## PdSn5 (Fmmm), Co_Pd defect, sublattice concentration 1/4
r²SCAN+rVV10 results
substitutional energy: 1.38 eV

## (11-20) HfTaSi2C4 surface (P3m1), film thickness 8.1 Å
r²SCAN+SOC results
workfunction: 3.43 eV

## (100) silver sulphide surface (P2_12_12_1), film thickness 8.8 Å
HSE06 hybrid DFT results
ionization potential (IP): 6.04 eV

## Ta3V2Mo3 (Immm)
r²SCAN+SOC results
electronic density of states near the Fermi level (within about 0.2 eV): 0.821 states/eV per atom